Calculated properties

Crystal	Symmetry	Method	Calculated band gap [eV]	experimental value
wurtzite ZnO	P63mc	r2SCAN0	3.57	band gap = 3.44 eV (wurtzite, low temperature)